Computed values

Calculations on a substitutional Se atom next to a substitutional Te atom (Se_Si–Te_Si) in diamond cubic silicon (Fd-3m, #227) (charge +1, spin 1/2, about C3v symmetry, nucleus: Te with 3 Si at 2.57 Å, part of the defect, 4.08 Å from the atom with the most spin) with HSE06 hybrid DFT (remark: probably depends on the cell's size; sensitive to the k-mesh; the isotropic part lacks core polarization; in a test radical the isotropic part was over 25% off the all-electron value) yield an isotropic ¹²⁵Te hyperfine coupling a of -468 MHz and an anisotropic ¹²⁵Te hyperfine constant b (A∥ = a + 2b) of -5.60 MHz. With HSE06 hybrid DFT, we obtain for Te on P's site next to a vacancy of P in zinc-blende GaP (F-43m) (charge +1, spin 1/2, about C1 symmetry, nucleus: Te with 4 Ga at 2.62 to 2.89 Å, part of the defect, 4.24 Å from the atom with the most spin) (remark: this charge is never the stable one; the isotropic part lacks core polarization; in a test radical the isotropic part was over 25% off the all-electron value) an isotropic ¹²⁵Te hyperfine coupling a of -139 MHz and an anisotropic ¹²⁵Te hyperfine constant b (A∥ = a + 2b) of -14.1 MHz.